Calculated properties

When (Y, Ta) co-doped SrZrO3 perovskite (1 Y and 1 Ta on Zr sites per 8 f.u.) (minimum-energy configuration among those examined, no residual stress, sp. gr. P-1) is calculated with DD-PBE0 on r²SCAN+rVV10 geometries (remark: not checked against measurements), the calculated band gap is 5.19 eV.
When the gas-phase formation of GeCl2(NH2)2 and HCl from GeCl3NH2 and NH3 by protonolysis is calculated with ωB97X-D3(BJ), the Ge-N distance (new bond in the first product) is 1.80 Å, the Ge-N Mayer bond order (new bond in the first product) is 1.17, the Hirshfeld charge on the Ge in the first product is 0.49 e, the H-Cl distance (new bond in the second product) is 1.28 Å and the H-Cl Mayer bond order (new bond in the second product) is 0.99.
We ran LAK on r²SCAN geometries on a Ga atom (bonded to 5 O; 3.14 Å from the defect) at an O vacancy (charge +2; the missing O was bonded to 1 In and 2 Ga; nearest metals Ga at 2.4 Å, Ga at 2.6 Å, In at 2.6 Å, In at 3.0 Å and Ga at 3.1 Å) in amorphous In-Ga mixed oxide with a molar In-to-Ga ratio of 1:5 (remark: such values missed their lab check; a learned potential made the glass; includes a lasting rearrangement of the glass) and found that its quadrupole coupling C_Q of ⁷¹Ga is -8.8 MHz.
When a Si atom (bonded to 4 H, and to O and Hf of the surface) of intact adsorbed SiH4 on bare monoclinic HfO2(001) (coverage 0.95 per nm²) is calculated with r²SCAN ΔSCF on r²SCAN+rVV10 geometries (remark: its lab check passed, but had no case like this; the surface is metastable, as it has a lower form; at best metastable, as a reacted form is lower; a bond of the surface opens), the core-level Si 2p3/2 binding energy (from the vacuum level of the adsorbate-free surface, calibrated to one measured line) is 107.28 eV.